{"compound": "InGaZnO4", "space_group": "#10", "system": "S_O, with its cations ordered, on the O site with 2 Ga + 2 Zn neighbours at a mean 2.03 Å, net spin 1 μB at charge +1 and 0 μB at charge 0, in a metastable form at charge 0", "method": "r2SCAN", "remark": "one charge is never the lowest (negative U); this method missed its lab check", "transition level ε(1+/0) measured from the VBM [eV]": 0.22, "transition level ε(1+/0) measured down from the CBM [eV]": 1.57}
{"compound": "amorphous phase of In-Ga-Zn-O with 1:1:4 cation stoichiometry", "system": "Ga atom (bonded to 4 O; 3.20 Å from the defect) at interstitial H (charge -1; as H on metal; nearest metals Zn at 1.7 Å, In at 1.8 Å, Zn at 2.6 Å, Ga at 3.2 Å and Zn at 3.2 Å)", "method": "LAK on r²SCAN geometries", "remark": "such values missed their lab check; a learned potential made the glass; usually not the lowest form at this charge", "C_Q(⁷¹Ga) [MHz]": -11.7}
{"compound": "Si2* → 2 Si* on Mo(321)", "method": "rev-vdW-DF2", "remark": "this method missed its lab check; an adsorbate's atoms are at most weakly bonded to each other", "intrinsic activation energy of the surface step, from the adsorbed reactant [eV]": 0.35}
{"compound": "InP (F-43m) with Si on 3.7% of the In sites (7.3×10²⁰ cm⁻³)", "system": "periodic array of neutral dopants, at the undoped r2SCAN+rVV10 lattice, no spin-orbit coupling", "method": "HSE06 on r²SCAN geometries", "remark": "this method missed its lab check; the sampled k-points may miss some valleys", "blue shift of the absorption edge of the undoped host at the same electron concentration in jellium [eV]": 1.085, "optical mass of the pristine host at the same free-electron density with compensating jellium [m₀]": 0.271, "bare plasma energy of the jellium-doped host at the same electron density [eV]": 1.92}
{"compound": "first intermediate in the cleavage of the Hf–O bond of the HfO2 cluster model Hf(OH)3-OHf(OH)3 by HF2⁻ in water", "system": "3 further explicit waters, etchant at 1 mol/L, a path on which the metal first binds the new group; at this point: with the bond whole and a new group other than water on the metal", "method": "ωB97M-V/SMD//B3LYP-D4", "WBI of the Hf–O bond to the leaving group": 0.89, "IAO net charge q(Hf) of the central atom [e]": 1.78, "IAO charge on the leaving O [e]": -0.86, "WBI of the newly formed Hf–F bond": 0.61}
{"compound": "monoclinic ZrO2", "space_group": "P21/c", "system": "Re on Zr's site, net spin 0 μB at charge -3 and 1 μB at charge -4, in a metastable form at charge -3", "method": "DD-r²SCAN", "remark": "one charge is never the lowest (negative U); a lower electronic state was found", "ΔQ in the one-dimensional configuration coordinate diagram (-3/-4) [amu^½ Å]": 2.50, "largest single-atom relaxation between charge states -3 and -4 [angstrom]": 0.18}
{"compound": "polar orthorhombic (Pca21) Hf0.5Zr0.5O2 with Zn on 3.12% of the cation sites and compensating vacancies on 1.56% of the O sites", "system": "(111) film at 0% biaxial strain, one quasi-random Zr16Hf15ZnO63 cell, single domain, axis 1 the long one and 3 along the polarization as counted from fluorite", "method": "LDA", "remark": "not checked against measurements", "stiffness tensor element c44 [GPa]": 83, "stiffness tensor element c55 [GPa]": 86, "stiffness tensor element c66 [GPa]": 123}
{"compound": "amorphous-phase In2O3", "system": "In atom (neighbours O at 2.05, 2.10, 2.13, 2.15 and 2.27 Å; nearest metal In at 3.15 Å; 4.4 Å from the defect) at an O vacancy (charge +1; the missing O was bonded to 3 In; nearest metals In at 1.9 Å, In at 2.0 Å, In at 2.9 Å, In at 3.6 Å and In at 3.7 Å)", "method": "LAK on r²SCAN geometries", "remark": "a learned potential made the glass; it may ionize in a larger cell; this form is never the stable one in HSE06", "s-projected atomic spin population (PAW sphere) [electrons]": 0.004, "p spin population ρ_p inside the atom's PAW sphere [electrons]": 0.003, "d-orbital spin population in the atom's PAW sphere [electrons]": 0.001}
{"compound": "amorphous HfO2 with 6.7×10¹⁴ OH/cm²", "system": "tetrakis(dimethylamido)hafnium adsorbed on a full inhibitor layer of methoxytrimethylsilane (bound by SiMe3(OMe) + H* → SiC3H9* + CH4O; 2.5 per nm²), 1.19 nm² cell, gas at 10 Pa", "method": "transition-state theory on r²SCAN+rVV10", "remark": "not checked against measurements; one patch of a glass that a learned potential made; with estimated vibrations", "common logarithm of the fraction of sites occupied by the intact molecule at equilibrium at 250 °C, disregarding reactions": -7.5}
{"compound": "Ir(Me-amd)(CO)2 adsorbed on Ir(111)", "system": "Me-amd: N,N'-dimethylacetamidinate", "method": "detailed balance with unit sticking on rev-vdW-DF2", "remark": "this method missed its lab check on binding energies", "log10(k_des/s⁻¹) at 200 °C": -16.7, "log10(k_des/s⁻¹) at 300 °C": -10.5, "log10(k_des/s⁻¹) at 400 °C": -6.2}
{"compound": "gas-phase dissociative electron attachment e⁻ + Ag(MeCp) → Ag + MeCp⁻", "method": "B2GP-PLYP-D3(BJ)//ωB97X-D3(BJ)", "remark": "not checked against measurements", "thermochemical onset at 0 K [eV]": -0.13}
{"compound": "α-Al2O3", "space_group": "#167", "system": "Ga_Al, charge -2, Ga relaxed off the site, no free-carrier scattering, 1e20 defects/cm³, averaged over directions", "method": "r²SCAN + T-matrix and Boltzmann transport", "remark": "this method missed its lab check on dopants that give free carriers; the defect's scattering is probably a little low; may not be converged in the phonon mesh", "κ_lat at 300 K with boundary scattering (L = 20 nm) [W/m·K]": 10.1, "κ_lat at 300 K with boundary scattering (L = 100 nm) [W/m·K]": 15.2, "κ_lat at 300 K with boundary scattering (L = 1000 nm) [W/m·K]": 21.8}
{"compound": "pristine AlN(10-10)", "system": "recoil ejection of N from the surface, kick 50° from the outward normal at a random open azimuth to the N atom, which has 3 N-Al bonds to the surface and is outermost, 0.93 nm² cell at 0 K, one trajectory after a recoil of 10.58 eV", "method": "r²SCAN molecular dynamics", "highest force resisting the escape of N from the surface [eV/Å]": 3.77, "nitrogen height increase Δh at peak force [angstrom]": 0.97, "polar emission angle as the N comes clear of the surface [°]": 47, "kinetic energy of the outgoing nitrogen atom transverse to the surface normal as it comes free [eV]": 0.37, "E_k(slab) when the N gets clear of the surface [eV]": 0.61, "maximum substrate atom displacement at the moment of N escape [angstrom]": 0.32}
{"compound": "gaseous LaCl3(NHMe2)", "system": "name: trichloro(dimethylamine)lanthanum", "method": "binary-encounter-Bethe (BEB) theory on Hartree-Fock orbitals with an ωB97M-V threshold", "remark": "not checked against measurements; Hartree-Fock's electronic state may differ from DFT's", "electron collisional ionisation rate coefficient in a Maxwellian plasma with kT_e = 2 eV [m³/s]": 4.8e-16, "electron collisional ionisation rate coefficient in a Maxwellian plasma with kT_e = 3 eV [m³/s]": 4.4e-15, "electron collisional ionisation rate coefficient in a Maxwellian plasma with kT_e = 5 eV [m³/s]": 3e-14, "electron collisional ionisation rate coefficient in a Maxwellian plasma with kT_e = 10 eV [m³/s]": 1.5e-13}
{"compound": "Ru(cod)(CO) adsorbed on Ru(0001)", "system": "cod: 1,5-cyclooctadiene", "method": "rev-vdW-DF2", "remark": "this method missed its lab check", "formation energy referenced to solid Ru and gas-phase CH4, H2O and H2 [eV]": 7.85}
{"compound": "bare RuAl(110) surface", "system": "C atom (in C2H5; bonded to 3 H and C, and to Ru of the surface) of reacted ZnEt2 (split into C2H5Zn (on Ru) and C2H5 (on Ru)), coverage 1.00 per nm²", "method": "r²SCAN on r²SCAN+rVV10 geometries", "remark": "other products may be lower", "C Bader charge (ground state) [e]": -0.09, "atoms-in-molecules (AIM) charge on C with the core vacancy present and its charge counted [e]": -1.10, "adsorbate's uptake of Bader electrons in response to core ionisation (overstates the charge transfer)": 0.62}